Calculated properties

ωB97M-V//ωB97X-D3(BJ) gives the gas-phase dissociation Mg(OAc)2⁺ (rearranged) → Mg(OAc) + OAc⁺ (rearranged) (remark: not checked against measurements) a dissociation energy (T = 0 K) of 3.35 eV.
ωB97M-V//ωB97X-D3(BJ) predicts that the gas-phase dissociation Cr(CO)5⁺ → Cr(CO)4 + CO⁺ (remark: not checked against measurements; far from the other functionals; a ground state's spin is unsure) has a dissociation energy (T = 0 K) of 8.30 eV.
ωB97M-V//ωB97X-D3(BJ) predicts that the reaction AlHCl2⁺(g) → AlHCl(g) + Cl⁺(g) (remark: not checked against measurements) has a dissociation energy (T = 0 K) of 6.97 eV.
ωB97M-V//ωB97X-D3(BJ) gives the gas-phase dissociation IrCp2⁺ → IrCp + Cp⁺ (remark: not checked against measurements) a dissociation energy (T = 0 K) of 8.84 eV.